DFT results

When Ca<sub>5</sub>Ge<sub>2</sub>Te<sub>2</sub> in Cmce, orthorhombic (elements: metals) is calculated with DFT (r2SCAN), the formation energy E<sub>f</sub> of the most favorable swap defect between two different elements is 2.09 eV.
When Zn<sub>2</sub>GaO<sub>5</sub>B in Pbam, orthorhombic is calculated with DFT (r2SCAN) (remark: with most of the surface rearranged), the area-averaged γ of the equilibrium crystal shape (ECS) is 1.11 J m⁻², the fraction of the Wulff shape covered by the predominant {hkl} family is 36 %, the flatness of the Wulff construction is 1.46, the elongation of the equilibrium crystal shape is 1.41, the sphericity (Wulff construction) is 0.86 and the ΔE<sub>f</sub> (5 nm particle) is -1.942 eV/atom.
We ran r2SCAN+rVV10 on Cs3Pt2 in R-3 and found that its net magnetic moment μ is 0.0 Bohr magnetons per atom.
When the yttrium gold sulfide YAuS<sub>2</sub> in R-3m, rhombohedral is calculated with DFT (r2SCAN), the net magnetic moment μ is 0.0 Bohr magnetons per atom.